1. RbVF4·2H2O [C2/c], (11-1) slab, terminated by Rb over H: r2SCAN+U theoretical gap at face 1.84 eV
2. TcNaCl5 [C2/c]: r2SCAN+rVV10 energy above hull 48 meV/atom, cohesive energy 3.39 eV/atom, density 2.96 g/cm³
3. SrMo2(PO4)3 [R-3c], (01-12) surface, ending in half a plane of Sr over O: r2SCAN surface energy 0.9 J/m²
4. rock-salt LuSe [Fm-3m], (110) surface, ending in half a plane of LuSe over LuSe: r2SCAN surface energy 0.8 J/m²
5. Pd2Ca2Ge [Fdd2], (010) slab, terminated by Ge over Ca: r2SCAN work function 3.7 eV
6. Fe3Zr2Si [P6_3/mmc], (10-12) slab, terminated by Zr over 2 Fe, Zr and Fe: r2SCAN moment within spheres of topmost atoms (Zr) 0.53 μB, moment within spheres of topmost atoms (Fe) 2.70 μB
7. ordered Sc0.125Ga0.875N [Cm], antisite gallium on the nitrogen sublattice (Ga_N), site 2a at 0.69 0 0.0: DD-RSH-CAM (remark: further charges may be stable) transition level above valence band (-1/-2) 3.59 eV, transition level below conduction band (-1/-2) 0.18 eV
8. TiNiSi-type CoMnSi, (101) slab, terminated by MnSi over Mn: r2SCAN outer atoms move out from slab middle (Mn) -0.16 Å, outer atoms move out from slab middle (Si) -0.03 Å
9. Ru2BiO6 [P-31m], (0001) slab, terminated by Bi over 3 O and, on the other side, terminated by 3 O over 2 Ru: r2SCAN mean surface energy 0.88 J/m², mean tensile surface stress averaged over directions 0.7 N/m
10. CdAg2P2S6 [C2/c]: r2SCAN+rVV10 formation energy -0.4 eV per atom
11. Fe3F8·2H2O [P-1], (111) slab, terminated by 2 H over O, half a layer of F and F, from the bulk band edges: HSE06 ionization potential 5.8 eV
12. famatinite Cu3SbS4 [I-42m], dilute Si solute: r2SCAN (remark: it replaces Sb) heat of solution at saturation -0.15 eV, change of volume -17.4 Å³ per solute atom
13. ScGa3N4 [Cm], Mg on Sc's site: HSE06 (remark: further charges may be stable) zero phonon line (electron capture at charge 0) 2.81 eV, relaxation energy (electron capture at charge 0) 0.57 eV, mean phonon energy (electron capture at charge 0) 63 meV, lower bound on the Huang Rhys factor (electron capture at charge 0) 9.1, classical barrier to nonradiative capture (electron capture at charge 0) 2.18 eV, emission peak if radiative (electron capture at charge 0) 2.24 eV
14. Co16Nb6Si7 [Fm-3m], (100) slab, terminated by half a layer of Si over Nb: r2SCAN work function 4.7 eV
15. Bi2Mo3O12 [P21/c], F on O's site, site 4e at 0.38 0.21 0.43: r2SCAN with HSE06 band edges (remark: further charges may be stable) transition level above valence band (+1/0) 2.64 eV, transition level below conduction band (+1/0) 1.05 eV
16. Sr2C3 [Fdd2], (100) slab, terminated by SrC over C, from the bulk band edges: HSE06 ionization potential 2.2 eV
17. Sc8Te3 [C2/m], (001) surface, ending in Te over Sc and ScTe: r2SCAN work function 3.8 eV
18. monoclinic ZrO2, nitrogen replacing oxygen (N_O), site 4e at 0.43 0.17 0.66: r2SCAN with HSE06 band edges (remark: further charges may be stable) transition level above valence band (0/-1) 2.04 eV, transition level below conduction band (0/-1) 3.17 eV
19. 9R-MnBaO3, (10-14) slab, terminated by half a layer of O over Mn, from the bulk band edges: r2SCAN+U electron affinity 3.8 eV
20. AlN [P63mc], H migration by the interstitial mechanism, wurtzite, charge +1: r2SCAN migration barrier (within the (0 0 1) plane) 0.89 eV, upper bound on the migration barrier (in all three dimensions) 0.95 eV
21. hafnon (HfSiO4), fluorine–vacancy complex (F_O–V_Si): HSE06 (remark: F_O–v_Si(+1) can rearrange into a lower defect; the host may rearrange around F_O–v_Si(+1); the host may rearrange around F_O–v_Si(0); F_O–v_Si can rearrange into a lower defect) transition level above valence band (+1/0) 1.85 eV, transition level below conduction band (+1/0) 5.39 eV
22. Zn2BaSi2O7 [Cmcm], (111) slab, terminated by Ba over 2 O: r2SCAN outer atoms move out from slab middle (Ba) -0.13 Å
23. zincite (ZnO), fluorine–tin complex (F_O–Sn_Zn): HSE06 binding energy (positive if they attract) (F_O(+1) + Sn_Zn(+2) → F_O–Sn_Zn(+3)) -1.19 eV, binding energy (positive if they attract) (F_O(+1) + Sn_Zn(+1) + e⁻ → F_O–Sn_Zn(+1)) 0.80 eV
24. SbPO4 [P2_1/m], vacancy on the oxygen sublattice (V_O), site 4f at 0.18 0.57 0.23: HSE06 (remark: further charges may be stable) transition level above valence band (+2/0) 2.38 eV, transition level below conduction band (+2/0) 3.08 eV
25. perovskite VYO3 [Pnma], neutral vacancy on the oxygen sublattice (v_O), site 8d at 0.19 0.56 0.69, O-rich: r2SCAN+U change of net moment 2 μB
26. AlCd2AgS4 [I-42m], (110) slab, terminated by AgAlS2 over S, from the bulk band edges: r2SCAN ionization potential 6.2 eV
27. Al2O3, vacancy-assisted diffusion of substitutional chlorine on oxygen sites, corundum, q = +3: RPA+ on HSE06's orbitals (remark: this method missed its lab check) migration barrier (in all three dimensions) 2.29 eV
28. CsB3O5 [P2_12_12_1], (011) slab, terminated by O over CsB: r2SCAN outer atoms move out from slab middle (O) -0.06 Å
29. ordered CdSnSb0.5P1.5 [C2], nickel replacing tin (Ni_Sn): r2SCAN+rVV10 with HSE06 band edges unpaired electrons (charge 0) 2, unpaired electrons (charge -1) 3
30. CuTe2I [P2_1/c], (10-2) slab, terminated by CuI over Te: r2SCAN+rVV10 surface energy 0.3 J/m²
31. RuBaO4 [P2_1/c], (001) slab, terminated by half a layer of O over Ba: r2SCAN moment within spheres of topmost atoms (Ru) 0.79 μB
32. InY3O6 [R-3], vacancy on the indium sublattice (V_In), site 3b at 0 0 0.5: r2SCAN with HSE06 band edges zero phonon line (electron capture at charge -2) 3.25 eV, relaxation energy (electron capture at charge -2) 1.13 eV, mean phonon energy (electron capture at charge -2) 48 meV, lower bound on the Huang Rhys factor (electron capture at charge -2) 23.4, classical barrier to nonradiative capture (electron capture at charge -2) 0.99 eV, emission peak if radiative (electron capture at charge -2) 2.12 eV